Calculated properties

transition-state theory on optB88-vdW//r2SCAN+rVV10 predicts that the reaction NMe3 → C3H8N* + H* (by C-H scission, with the H going to the surface's N; NMe3 = trimethylamine) on clean TiN (100) facet (lateral cell area 1.16 nm², under 10 Pa of gas) (remark: r2SCAN+rVV10 missed its lab check on sticking probabilities; with estimated vibrations) has a base-10 logarithm of the unimolecular rate constant from the adsorbed state in s⁻¹ at 250 °C of -0.7.

transition-state theory on rev-vdW-DF2//r2SCAN+rVV10 predicts that the reaction [CH3S]* + HfCp(NMe2)3 → NMe2* + [CH3S]Hf(C5H5)(NMe2)2 (HfCp(NMe2)3 = (cyclopentadienyl)tris(dimethylamido)hafnium) at a full inhibitor layer of methanethiol (bound by MeSH + OH* → CH3S* + H2O; 3.3 per nm²), less one molecule per cell, on amorphous HfO2 with 6.7 OH per nm² (1.19 nm² cell, gas at 10 Pa) (remark: not checked against measurements; one patch of a glass that a learned potential made; with estimated vibrations) has a base-10 logarithm of the unimolecular rate constant from the adsorbed state in s⁻¹ at 250 °C of -1.0.